DFT results

| formula | space group | case | functional | remark | result |
|---|---|---|---|---|---|
| alpha-Al2O3 | R-3c | N on O's site next to a vacancy of O, charge +2, spin 1/2, about C1 symmetry, nucleus: O with 4 Al at 1.83 to 2.02 Å, 2.6 Å from the atom with the most spin | r2SCAN on HSE06 geometries | - | quadrupole coupling eQVzz/h of ¹⁷O 2.40 MHz; net spin on the atom (in its Voronoi cell) 0.036 electrons |
| alpha-quartz SiO2 | P3_221 | (N_O + Mg_Si) complex, charge -1, spin 1, about C1 symmetry, nucleus: O with 2 Si at 1.60 to 1.61 Å, 2.7 Å from the atom with the most spin | r2SCAN on HSE06 geometries | - | quadrupole coupling eQVzz/h of ¹⁷O -4.97 MHz; net spin on the atom (in its Voronoi cell) 0.025 electrons |
| monoclinic HfO2 | - | (O_i + O_i) complex, charge +1, spin 1/2, about C1 symmetry, nucleus: O with 1 O at 1.37 Å and 3 Hf at 2.21 to 2.82 Å, part of the defect and with the most spin | HSE06 hybrid DFT | the sign means little, as η is near 1 | quadrupole coupling eQVzz/h of ¹⁷O 14.3 MHz; field-gradient asymmetry η 0.93 |
| InGaZnO4 | P2/m | (V_Zn + Hf_In) complex, Ga and Zn ordered in rows, charge 0, spin 1/2, on the In site with 6 O at a mean 2.19 Å, about C1 symmetry, nucleus: O with 1 Ga at 1.89 Å and 1 Zn at 1.99 Å, with the most spin | r2SCAN on HSE06 geometries | this charge is never the stable one | quadrupole coupling eQVzz/h of ¹⁷O -12.0 MHz; net spin on the atom (in its Voronoi cell) 0.769 electrons |